First-principles data

Crystal, System, Functional, Remark, Result
"the aqueous oxidation of the Si-Si bond of SiH-Si at a corner of a ten-atom cage cut from silicon and capped with H, as on a (111) face (a cluster model of silicon) by peracetic acid with HF", "3 further explicit waters, etchant at 1 mol/L, its parts already together, multistep oxidation", LC-ωPBE-D3(BJ)/SMD//B3LYP-D4, this method missed its lab check; the change with temperature is unreliable, log10 of the Eyring rate constant per bond (s⁻¹) at 80 °C and 1 M preassociated etchant -8.6
"Si(OH)3-N(SiH3)2 + H2O2 (O-O intact) in aqueous solution, Si-N bond cleavage (silicon nitride cluster model)", "3 further explicit waters, etchant at 1 mol/L, associative path", PBE0-D3(BJ)/SMD//B3LYP-D4, this method missed its lab check; the change with temperature is unreliable; ωB97M-V's Si-N barriers are far below those from measured etch rates, log10 of the reaction rate per bond in 1/s from the Eyring equation at 80 °C with 1 M etchant -3.4